Simulation summary

the reaction Rh(Me-amd)(CO)2* → Rh(CO)2* + Me-amd* on Rh(111) precovered with 5.7 NH per nm², 1.57 nm² cell, Me-amd: N,N'-dimethylacetamidinate by RPBE//rev-vdW-DF2 (remark: the barrier may be too high, as the path starts above the reactants' lowest state) → forward barrier Ea,fwd, referenced to the adsorbed reactant 1.06 eV, energy of the activated complex relative to the reactant in the gas phase 0.80 eV